detailed balance with unit sticking on RPBE//rev-vdW-DF2 predicts that MoOBr4 on Mo/N-terminated β-Mo2N(001) (remark: the same calculation in rev-vdW-DF2 missed its lab check on binding energies) has a log10 of the desorption rate constant in s⁻¹ (200 °C) of -27.7, a log10 of the desorption rate constant in s⁻¹ (300 °C) of -19.7 and a log10 of the desorption rate constant in s⁻¹ (400 °C) of -14.1.

detailed balance with unit sticking on rev-vdW-DF2 predicts that AlCl2I on Al-terminated Al3Ti(110) (remark: this method missed its lab check on binding energies) has a log10 of the desorption rate constant in s⁻¹ (200 °C) of -5.4, a log10 of the desorption rate constant in s⁻¹ (300 °C) of -1.5 and a log10 of the desorption rate constant in s⁻¹ (400 °C) of 1.2.

detailed balance with unit sticking on optB88-vdW//rev-vdW-DF2 gives SiCl3OC(CH3)(CHC(CH3)(O)) on CoSi2(111), Si termination (remark: the same calculation in rev-vdW-DF2 missed its lab check on binding energies; a lower, chelated state may have been missed) a log10 of the desorption rate constant in s⁻¹ (200 °C) of 6.2, a log10 of the desorption rate constant in s⁻¹ (300 °C) of 8.5 and a log10 of the desorption rate constant in s⁻¹ (400 °C) of 10.1.

detailed balance with unit sticking on RPBE//rev-vdW-DF2 predicts that chlorine adatom on Si-terminated PtSi(011) (axes chosen so that b < a < c) (remark: the same calculation in rev-vdW-DF2 missed its lab check on binding energies) has a log10 of the desorption rate constant in s⁻¹ (200 °C) of -22.5, a log10 of the desorption rate constant in s⁻¹ (300 °C) of -16.1 and a log10 of the desorption rate constant in s⁻¹ (400 °C) of -11.6.

detailed balance with unit sticking on r2SCAN+rVV10//rev-vdW-DF2 predicts that Al(CH2CHCH2)(C2H5)2 on Al/Ni-terminated NiAl(110) (remark: the same calculation in rev-vdW-DF2 missed its lab check on binding energies) has a log10 of the desorption rate constant in s⁻¹ (200 °C) of 0.5, a log10 of the desorption rate constant in s⁻¹ (300 °C) of 3.7 and a log10 of the desorption rate constant in s⁻¹ (400 °C) of 5.8.

detailed balance with unit sticking on RPBE//rev-vdW-DF2 gives the MoO3 adsorbate on Mo(111) (remark: the same calculation in rev-vdW-DF2 missed its lab check on binding energies) a log10 of the desorption rate constant in s⁻¹ (200 °C) of -50.8, a log10 of the desorption rate constant in s⁻¹ (300 °C) of -38.8 and a log10 of the desorption rate constant in s⁻¹ (400 °C) of -30.4.

detailed balance with unit sticking on rev-vdW-DF2 gives the Al(CH3)3 adsorbate on Rh(111) (remark: this method missed its lab check on binding energies) a log10 of the desorption rate constant in s⁻¹ (200 °C) of -5.2, a log10 of the desorption rate constant in s⁻¹ (300 °C) of -1.2 and a log10 of the desorption rate constant in s⁻¹ (400 °C) of 1.6.

detailed balance with unit sticking on RPBE//rev-vdW-DF2 gives N2 on Al/Co-terminated CoAl(110) (remark: the same calculation in rev-vdW-DF2 missed its lab check on binding energies) a log10 of the desorption rate constant in s⁻¹ (200 °C) of 10.9, a log10 of the desorption rate constant in s⁻¹ (300 °C) of 11.7 and a log10 of the desorption rate constant in s⁻¹ (400 °C) of 12.2.

detailed balance with unit sticking on r2SCAN+rVV10//rev-vdW-DF2 gives AlH(CH3)Cl on Al/Rh-terminated RhAl(110) (remark: the same calculation in rev-vdW-DF2 missed its lab check on binding energies) a log10 of the desorption rate constant in s⁻¹ (200 °C) of -13.7, a log10 of the desorption rate constant in s⁻¹ (300 °C) of -8.3 and a log10 of the desorption rate constant in s⁻¹ (400 °C) of -4.6.

detailed balance with unit sticking on optB88-vdW//rev-vdW-DF2 gives the HCl–MoSi2(110) adsorption system (tetragonal substrate, molybdenum/silicon surface termination) (remark: the same calculation in rev-vdW-DF2 missed its lab check on binding energies; some starts fell apart, so it may be short-lived) a log10 of the desorption rate constant in s⁻¹ (200 °C) of 9.5, a log10 of the desorption rate constant in s⁻¹ (300 °C) of 10.3 and a log10 of the desorption rate constant in s⁻¹ (400 °C) of 10.9.

detailed balance with unit sticking on r2SCAN+rVV10//rev-vdW-DF2 predicts that NH3 adsorbed on an aluminum-terminated γ-TiAl(110) slab (remark: the same calculation in rev-vdW-DF2 missed its lab check on binding energies; the slab's lower magnetic state isn't used) has a log10 of the desorption rate constant in s⁻¹ (200 °C) of 5.5, a log10 of the desorption rate constant in s⁻¹ (300 °C) of 7.1 and a log10 of the desorption rate constant in s⁻¹ (400 °C) of 8.2.

detailed balance with unit sticking on rev-vdW-DF2 gives the CH3CH(CH3)CH(CH3)CH3 adsorbate on Ru(10-15) (remark: this method missed its lab check on binding energies) a log10 of the desorption rate constant in s⁻¹ (200 °C) of 7.2, a log10 of the desorption rate constant in s⁻¹ (300 °C) of 8.8 and a log10 of the desorption rate constant in s⁻¹ (400 °C) of 9.9.

detailed balance with unit sticking on RPBE//rev-vdW-DF2 gives Cu(hfac)2 adsorbed on Al-terminated θ-CuAl2(001) (hfac: hexafluoroacetylacetonate) (remark: the same calculation in rev-vdW-DF2 missed its lab check on binding energies) a log10 of the desorption rate constant in s⁻¹ (200 °C) of -15.1, a log10 of the desorption rate constant in s⁻¹ (300 °C) of -9.0 and a log10 of the desorption rate constant in s⁻¹ (400 °C) of -4.8.

detailed balance with unit sticking on optB88-vdW//rev-vdW-DF2 predicts that SiCl3N(CH3)2 adsorbed on Si-terminated ZrSi2(021) (axes c < a < b) (remark: the same calculation in rev-vdW-DF2 missed its lab check on binding energies) has a log10 of the desorption rate constant in s⁻¹ (200 °C) of 9.5, a log10 of the desorption rate constant in s⁻¹ (300 °C) of 10.8 and a log10 of the desorption rate constant in s⁻¹ (400 °C) of 11.7.

detailed balance with unit sticking on rev-vdW-DF2 gives CH3C(O)CHCCH2 on Al/Ir-terminated IrAl(110) (remark: this method missed its lab check on binding energies) a log10 of the desorption rate constant in s⁻¹ (200 °C) of -9.1, a log10 of the desorption rate constant in s⁻¹ (300 °C) of -4.1 and a log10 of the desorption rate constant in s⁻¹ (400 °C) of -0.6.

detailed balance with unit sticking on optB88-vdW//rev-vdW-DF2 predicts that the CO2 adsorbate on Ir(111) (remark: the same calculation in rev-vdW-DF2 missed its lab check on binding energies) has a log10 of the desorption rate constant in s⁻¹ (200 °C) of 11.8, a log10 of the desorption rate constant in s⁻¹ (300 °C) of 12.0 and a log10 of the desorption rate constant in s⁻¹ (400 °C) of 12.2.

detailed balance with unit sticking on r2SCAN+rVV10//rev-vdW-DF2 gives the CH3C(CH2)NH2 adsorbate on Cu(111) (remark: the same calculation in rev-vdW-DF2 missed its lab check on binding energies) a log10 of the desorption rate constant in s⁻¹ (200 °C) of 5.7, a log10 of the desorption rate constant in s⁻¹ (300 °C) of 7.5 and a log10 of the desorption rate constant in s⁻¹ (400 °C) of 8.8.

detailed balance with unit sticking on r2SCAN+rVV10//rev-vdW-DF2 predicts that N2* on ScSi(010) (Sc/Si termination, cell with c < a < b) (remark: the same calculation in rev-vdW-DF2 missed its lab check on binding energies) has a log10 of the desorption rate constant in s⁻¹ (200 °C) of 8.6, a log10 of the desorption rate constant in s⁻¹ (300 °C) of 9.8 and a log10 of the desorption rate constant in s⁻¹ (400 °C) of 10.7.

detailed balance with unit sticking on rev-vdW-DF2 gives CH3CH2OH adsorbed on Co(0001) (remark: this method missed its lab check on binding energies) a log10 of the desorption rate constant in s⁻¹ (200 °C) of 10.0, a log10 of the desorption rate constant in s⁻¹ (300 °C) of 11.0 and a log10 of the desorption rate constant in s⁻¹ (400 °C) of 11.7.

detailed balance with unit sticking on r2SCAN+rVV10//rev-vdW-DF2 predicts that CH4 on Al-terminated RuAl(100) (remark: the same calculation in rev-vdW-DF2 missed its lab check on binding energies) has a log10 of the desorption rate constant in s⁻¹ (200 °C) of 11.3, a log10 of the desorption rate constant in s⁻¹ (300 °C) of 11.3 and a log10 of the desorption rate constant in s⁻¹ (400 °C) of 11.3.

detailed balance with unit sticking on optB88-vdW//rev-vdW-DF2 gives HF on Ru/Si-terminated RuSi(110) (CsCl prototype) (remark: the same calculation in rev-vdW-DF2 missed its lab check on binding energies) a log10 of the desorption rate constant in s⁻¹ (200 °C) of 11.5, a log10 of the desorption rate constant in s⁻¹ (300 °C) of 11.7 and a log10 of the desorption rate constant in s⁻¹ (400 °C) of 11.9.

detailed balance with unit sticking on optB88-vdW//rev-vdW-DF2 predicts that cyclo[CH2CH2CH2CH2CH2] adsorbed on Hf/N-terminated HfN(100) (remark: the same calculation in rev-vdW-DF2 missed its lab check on binding energies; the program warned about an electronic state) has a log10 of the desorption rate constant in s⁻¹ (200 °C) of 9.8, a log10 of the desorption rate constant in s⁻¹ (300 °C) of 10.8 and a log10 of the desorption rate constant in s⁻¹ (400 °C) of 11.4.

detailed balance with unit sticking on RPBE//rev-vdW-DF2 gives H2 adsorbed on δ-Ni2Si(100) (b < a < c setting) with Ni termination (remark: the same calculation in rev-vdW-DF2 missed its lab check on binding energies) a log10 of the desorption rate constant in s⁻¹ (200 °C) of 11.2, a log10 of the desorption rate constant in s⁻¹ (300 °C) of 11.8 and a log10 of the desorption rate constant in s⁻¹ (400 °C) of 12.1.

detailed balance with unit sticking on r2SCAN+rVV10//rev-vdW-DF2 gives SiH2Br2 on Si-terminated Mo3Si(110) (remark: the same calculation in rev-vdW-DF2 missed its lab check on binding energies; some starts fell apart, so it may be short-lived) a log10 of the desorption rate constant in s⁻¹ (200 °C) of -1.4, a log10 of the desorption rate constant in s⁻¹ (300 °C) of 1.8 and a log10 of the desorption rate constant in s⁻¹ (400 °C) of 4.0.